Calculations on ordered Cs0.5Na0.5H [P4/mmm] with r2SCAN meta-GGA yield a density ρ of 2.73 g/cm³, an energy relative to competing phases of 82 meV/atom and a cohesive energy Ec of 1.80 eV per atom.

Calculations on Ba2PbZrO6 [R-3] with r2SCAN, of the electrons alone, at long wavelengths yield a real part of the refractive index of 2.186 and an optical anisotropy Δn of 0.010.

Calculations on Tl3Bi2I9 [P-3m1] with r2SCAN+rVV10 yield an electron DOS mass of 0.32 m_e, an electron effective mass in the lightest direction of 0.25 m_e, a heaviest principal electron mass of 0.35 m_e, an interband spacing to the next-higher band at the electron band edge of 0.91 eV, a density of states effective mass of holes mdh of 6.35 m_e and an effective hole mass mh* along the direction of smallest mass of 1.62 m_e.

Calculations on ZrTi2 [P6/mmm] with r2SCAN meta-GGA yield a V/N of 20 A^3/atom.

Calculations on CdCN2 [R-3m] with r2SCAN meta-GGA yield a density ρ of 4.79 g/cm³, an energy relative to competing phases of -13 meV/atom and a cohesive energy Ec of 4.59 eV per atom.

Calculations on Pt4ZnGaSi [P4/mmm] with DFT (PBEsol) yield an E_f of -0.6 eV per atom.

With optB86b-vdW, we obtain for SrMgH4 [Cmc21] a V/N of 12 A^3/atom.

Calculations on ZrI2 [P63/mmc] with HSE06+D3 yield an E_f of -1.1 eV per atom. Experiment gives ZrI2 (phase not stated) a formation enthalpy of -259 kJ/mol (298 K).

With HSE06 hybrid DFT, we obtain for Ti2CuAl [P4/mmm] a theoretical Eg of 0.0 eV.

With r2SCAN meta-GGA, we obtain for Zr2TcIn [P4/mmm] a density ρ of 8.23 g/cm³, an energy relative to competing phases of -8 meV/atom, a cohesive energy Ec of 5.47 eV per atom and a DOS at EF of 0.26 per eV per atom.

Calculations on Tl2Te2Br [Amm2] with r2SCAN+rVV10 yield a V/N of 36 A^3/atom.

With an independent-particle absorption spectrum (r2SCAN, shifted to HSE06's gap), we obtain for ScAcO3 [R-3c] a photon energy at which the absorption coefficient reaches 1 μm⁻¹ of 6.00 eV, an ion-clamped dielectric constant within the independent-particle approximation (IPA) of 4.18, a spread in the absorption edge across light polarizations of 0.06 eV, an optical absorption coefficient α at 589 nm of 0.00 per μm, an optical anisotropy Δn (589 nm) of 0.044 and a theoretical energy of the absorption threshold above the fundamental gap of 0.26 eV.